Calculated properties

When a C atom (in a molecule with no bond to the surface; bonded to 3 H and C; one of 4 alike) of intact adsorbed SiH2(NEt2)2 on SiO<sub>2</sub> (amorphous, 4.1 surface OH per nm²) (coverage 0.69 × 10¹⁴ cm⁻²) is calculated with PBEsol ΔSCF on r2SCAN+rVV10 geometries (remark: its lab check passed, but had no case like this; one small patch, and a learned potential made the glass; the surface is metastable, as it has a lower form), the core-level C 1s binding energy (from the vacuum level of the adsorbate-free surface, calibrated to one measured line) is 290.09 eV.